Computed values

W4GaAlC2 (P-6m2) (+0.5% uniaxial strain along [0001]) was studied in DFT (PBEsol), where its density of states within about 0.2 eV of the Fermi level equals 0.568 states/eV per atom, its energy relative to the unstrained cell equals 0.209 meV/atom and its uniaxial stress, positive in tension equals 0.946 GPa.
Within WC, Au3Ag2In2Sn3 (Pm) (at 1.5 GPa) is found to have a density of states within about 0.2 eV of the Fermi level of 0.382 states/eV per atom.
NbTiSr2O6 (P4/mmm) (on the lattice of Sr2HfNbO6) was studied in DFT (PBEsol), where its density of states within about 0.2 eV of the Fermi level equals 0.229 states/eV per atom.
MoW2Si6 (C2/m) was studied in DFT (PBEsol) (remark: doubtful), where its density of states within about 0.2 eV of the Fermi level equals 0.088 states/eV per atom.